{"formula": "the reaction CH3C(CH)CH2* → CH3CCH2* + CH* on Al/Cu-terminated η2-CuAl(001) (axes b < c < a)", "xc": "optB88-vdW//rev-vdW-DF2", "remark": "not checked against measurements", "reaction energy for separately adsorbed reactants and products [eV]": 0.85}